DFT results

compound, space group, system, theory, result
RbAlSe2, R-3m, -, PET-OMat-S (machine-learned potential), mean atomic volume 25.9 Å3/atom
InGaAl2N4, C2/m, at 2.5 GPa, DD-RSH-CAM, calculated bandgap energy 3.94 eV